crystal  space group  theory  result
ordered Sn$_{0.25}$Ge$_{0.75}$  P3m1, #156  PBEsol  lattice parameter a 4.155 Å; cell parameter along the c axis 20.61 Å; mass per unit volume 5.442 g/cc; nearest-neighbor distance averaged over all atoms 2.519 Å
LiBaTeF  P4/nmm, #129  PBEsol  lattice parameter a 4.467 Å; cell parameter along the c axis 9.616 Å; mass per unit volume 5.035 g/cc; nearest-neighbor distance averaged over all atoms 2.711 Å; shortest Ba nearest-neighbour distance 2.649 Å; maximum first-shell bond length around barium 2.649 Å